crystal, space group, method, remark, formation energy [eV per atom]
Fe4BiAs, Imma, PET-OMat-S (machine-learned potential), -, 0.19
Sc3Bi2AgSe8, R3m, DFT-LDA, doubtful: it includes the strain energy of another functional's geometry, -0.99
HfMnCu3Zn, R3m, LAK, not the ground state; doubtful: it includes the strain energy of another functional's geometry, 0.00
In₃TiRh₄, "P4/mmm, #123", DFT-LDA, doubtful: it includes the strain energy of another functional's geometry, -0.55
Mo₂Ru₂CN, "Pm, #6", PET-OMat-S (machine-learned potential), -, 0.06
ZnAlGaSe₃Te, "P1, #1", SevenNet-l3i5 (machine-learned potential), -, -0.66
K₂LiScI₆, "I4/m, #87", PET-OMat-S (machine-learned potential), -, -1.44
rhombohedral perovskite BiAlO₃, -, GGA-PBEsol, -, -2.21